First-principles data

DFT (PBEsol) gives ordered AgHgPSe$_{2.5}$S$_{1.5}$ (P1) an enthalpy of formation of -0.17 eV/atom. PET-OMAD-S (machine-learned potential) gives Ba$_{4}$PbSe$_{4}$Te (I4/m) an enthalpy of formation of -1.67 eV/atom. DFT (PBEsol) gives CoFe$_{2}$Ni$_{3}$ (P2/m) an enthalpy of formation of -0.04 eV/atom. DFT-LDA predicts that CrF$_{6}$GeIn (P3) has an enthalpy of formation of -2.34 eV/atom. r2SCAN+D4 predicts that I$_{2}$SeSr$_{2}$ (P$\bar{3}$m1) has an enthalpy of formation of -2.25 eV/atom. PET-OMAD-S (machine-learned potential) predicts that LiS$_{2}$Y (R$\bar{3}$m) has an enthalpy of formation of -1.92 eV/atom. PET-OMAD-S (machine-learned potential) predicts that Cu2TlInSe4 (I-4) has an enthalpy of formation of -0.30 eV/atom. SevenNet-l3i5 (machine-learned potential) predicts that NiRhTaZn (I$\bar{4}$m2) (remark: doubtful: it relaxed to a cell whose proportions differ from the given one's by over 8%) has an enthalpy of formation of -0.40 eV/atom.